Computed values

crystal, space group, case, functional, remark, result
Si, -, "Ge-vacancy complex (V_Si–Ge_Si), net spin moment: 0 μB for charge +2, 1 μB for charge +1", HISS, such values missed their lab check, "spectral width of the emission at T = 0 K (e⁻ capture, initial q = +2) 0.10 eV"
α-Al2O3, R-3c, "P on Al's site, charge -3, spin 1/2, about C1 symmetry, nucleus: P with 2 O at 1.87 to 1.94 Å, part of the defect and with the most spin", HSE06, this charge is never the stable one, net spin within the atom's Voronoi cell 0.577 electrons; atomic s spin population ρs (PAW sphere) 0.010 electrons; PAW-sphere p spin population of the atom 0.371 electrons; d contribution to the site's PAW-sphere spin magnetisation 0.018 electrons
InP, -, "F substitutional on P (F_P), defect charge +2, F relaxes away from the ideal site", HSE06, -, F–In distance for the 2 nearest In atoms among the neighbors of F and of its initial site 2.26 Å; distance r(F–In) to the 3rd–4th nearest In (counting atoms neighbouring F or its initial position) 3.52 Å
wurtzite Al0.67Sc0.33N with 2.08% In on the cation sublattice, -, "zero pressure, one Al31Sc16InN48 SQS, single-domain state", r²SCAN+rVV10, not checked against measurements, elastic modulus C11 309 GPa; elastic modulus C12 150 GPa; elastic modulus C13 134 GPa; elastic modulus C33 208 GPa; elastic modulus C44 101 GPa
*SiHCl → *SiH + *Cl over Mo(110), -, -, rev-vdW-DF2, "this method missed its lab check; the barrier may be far too high, as the path may not begin at the reactant's lowest pose", activation energy from the adsorbed reactant 0.36 eV
β-Ga2O3, C2/m, "Hf on Ga's site, octahedral Ga site, charge +1", r²SCAN + T-matrix, not checked against measurements; the defect's scattering is probably a little low; a weak resonance can come from the cell's size, phonon-scattering resonance frequency f_res 2.3 THz
"(Mg, Ta)-codoped w-AlN with Mg on 16.7% and Ta on 8.33% of cation sites", -, "(0001) growth plane, -1% biaxial strain, disorder represented by a single quasi-random Al36Mg8Ta4N48 supercell", LDA, not checked against measurements, lattice constant a 3.132 Å; c-axis length 5.027 Å
LuRh3B2, "P6/mmm, hexagonal", after r2SCAN structural relaxation, PBEsol, -, average carrier speed at the Fermi level 6.02 ×10⁵ m/s
Ag2ScAl, Fm-3m, r2SCAN structure, HSE06, -, "ρ₀ × λ, isotropic constant electron mean free path 14.8 ×10⁻¹⁶ Ω m²"
a-InGaZnO4 (cooling rate 270 K/ps), -, "Ga atom (neighbours O at 1.82, 1.83, 1.87 and 1.89 Å; nearest metal In at 3.01 Å; 2.6 Å from the defect) at interstitial H (charge +1; as a hydroxyl; nearest metals Zn at 2.4 Å, Zn at 2.5 Å, Zn at 2.6 Å, Ga at 2.6 Å and In at 2.6 Å)", r²SCAN ΔSCF, "not checked against measurements; a learned potential made the glass; without the cell's charged background, about 0.2 eV higher per unit of positive charge", Ga 2p XPS binding energy shift vs. the mean over Ga atoms in the defect-free film -0.08 eV
dissociation step *Al(CH2CHCH2)Cl2 → *AlCl2 + *CH2CHCH2 on the (110) facet of NiAl terminated by both Al and Ni, -, -, optB88-vdW//rev-vdW-DF2, this method puts whole depositions too far uphill, ΔE of reaction with adsorbates at infinite separation 0.26 eV
adsorbed Nb(CH3) on Si-terminated NbSi2(10-12), -, -, r²SCAN+rVV10//rev-vdW-DF2, the same calculation in rev-vdW-DF2 missed its lab check, formation energy w.r.t. Nb(s) + CH4(g) + H2(g) 0.13 eV
isolated neutral Se–Kr atom pair, -, "lowest-lying state found, measured from the free-atom dissociation limit", scalar-relativistic CCSD(T), not checked against measurements, pair potential V(r) at r = 3.25 Å 0.066 eV; pair potential V(r) at r = 3.5 Å 0.011 eV
a-Si3N4 surface bearing 4.3 NH2 groups and 4.3 NH groups per nm², -, "tricarbonyl(trimethylenemethane)ruthenium adsorbed on a full inhibitor layer of hexafluoroacetylacetone (enol) (bound by Hhfac + NH2* → C5HO2F6* + NH3; 1.7 per nm²), 1.16 nm² supercell", optB88-vdW//r²SCAN+rVV10, not checked against measurements; one patch of a glass that a learned potential made; the slab has a lower form, "adsorption energy of the intact molecule, negative when bound -0.69 eV"
gas-phase dissociation SnMe3(OSiH3) → SnMe3 + SiH3O, -, -, r²SCAN-D4//ωB97X-D3(BJ), not checked against measurements, energy required to break the bond at T = 0 K 4.16 eV
non-crystalline SiO2 carrying 4.1 Si-CH3 moieties per nm², -, "etch step (*O)3Si(CH3) + HF(g) → (*O)2SiF(CH3) + *OH (HF breaking the Si-O back bond), reaction site: Si, initial bonds to O: 1.62, 1.64 and 1.67 Å, to C: 1.85 Å, bond broken: 1.62 Å, cell area: 1.45 nm²", r²SCAN+rVV10, one patch of a glass that a learned potential made; one site of one small amorphous model, Si-F distance at the transition state (a bond that the reaction forms) 1.96 Å; O-H distance at the transition state (a bond that the reaction forms) 1.10 Å; scissile F–H bond length in the transition structure 1.28 Å; scissile Si–O bond length in the transition structure 1.78 Å; lower limit on the imaginary-mode frequency νi at the saddle point 524 cm⁻¹